GeSiO4 [Cmmm], -0.8% uniaxial strain along [100]; GGA-PBEsol; hole effective mass (harmonic mean over directions): 1.253 mₑ; ΔE vs. the undeformed cell: 0.980 meV atom⁻¹; applied uniaxial stress (σ > 0 for tension): -4.058 GPa
CaGa4O7 [C2/c, no. 15], -2% biaxial strain in the (001) plane; GGA-PBE (remark: doubtful); hole effective mass (harmonic mean over directions): 1.840 mₑ
W2Mo2S7Se, sheet, +2% biaxial strain in its plane; GFN1-xTB (tight binding); hole effective mass (harmonic mean over directions): 1.041 mₑ; ΔE vs. the undeformed cell: 8.867 meV atom⁻¹; mean in-plane 2D stress (positive = tensile): 2.241 N/m
Zr3SiO8 [P2/m, no. 10]; optB86b-vdW; hole effective mass (harmonic mean over directions): 2.143 mₑ